Computed values

MoTaS3Se (P3m1, #156), P_S (site 1 of 3), on 1 of 12 sublattice sites by DFT-PBE → density of states within about 0.4 eV of the Fermi level 0.347 states/eV per atom
In2Sc6CN (Fm-3m, #225) by optB88-vdW → density of states within about 0.4 eV of the Fermi level 0.348 states/eV per atom